According to HSE, La2BeB2O7 [P-421m] has a calculated band gap E_g of 6.5 eV.

At the HSE level, LaNiAsO6 [P6_322] shows a calculated band gap E_g of 3.2 eV.

At the HSE level, Sc2OS2 [Immm] shows a calculated band gap E_g of 1.1 eV.

According to HSE, Ca2LuInTe4 (calcium lutetium indium telluride) [Cmmm] has a calculated band gap E_g of 1.2 eV.

According to HSE, As2TeS2 [Pnn2] has a calculated band gap E_g of 1.9 eV.

According to HSE, DyTaN2Se [P3m1] (remark: 4f levels left out) has a calculated band gap E_g of 1.3 eV.

According to r²SCAN, ZrBeP (zirconium beryllium phosphide) [P6_3/mmc] has a calculated band gap E_g of 0.0 eV.

According to HSE06+D3, MgGe4Te2 [R-3m] has a calculated band gap E_g of 0.0 eV.